At the r2SCAN meta-GGA level, SrCo₃Ga₂ in P6/mmm, No. 191 shows a net moment of 0.6 μB per atom.
According to r2SCAN+U, Pb₇Fe₇F₃₄ in P1̄, No. 2 (remark: the magnetic order is undecided) has a net moment of 0.1 μB per atom.
According to r2SCAN meta-GGA, UWCN in Pnma, No. 62 (remark: the magnetic order is undecided) has a net moment of 0.0 μB per atom.
According to r2SCAN meta-GGA, Li4SnS4 in C2/c has a net moment of 0.0 μB per atom.
At the r2SCAN meta-GGA level, Ca₂CoFeO₅ in Pmc2₁, No. 26 shows a net moment of 0.0 μB per atom.
According to DFT (PBE), VCO3 in R-3c has a net moment of 0.6 μB per atom.
According to r2SCAN+rVV10, SrCd₂TeO₆ in Pc, No. 7 has a net moment of 0.0 μB per atom.
According to DFT (PBE), MnSb2F12 in P-1 has a net moment of 0.0 μB per atom.
At the DFT (PBE) level, Nb6Ni7Ga6 in P3m1 shows a net moment of 0.0 μB per atom.
At the DFT (PBE) level, Cs₃RbAu₄ in Pm3̄m, No. 221 shows a net moment of 0.0 μB per atom.
According to r2SCAN meta-GGA, MnFeC in P2/m, No. 10 has a net moment of 1.5 μB per atom.
At the r2SCAN meta-GGA level, La2Ni6Be11 in R-3m shows a net moment of 0.0 μB per atom.